When SiCl4 on EtCp-covered Ni/Si-terminated NiSi(111) (1.9 EtCp per nm²) (slab cell with a surface area of 1.54 nm²) is calculated with rev-vdW-DF2, the length of the Cl–Si bond in the adsorbed state is 2.04 angstrom.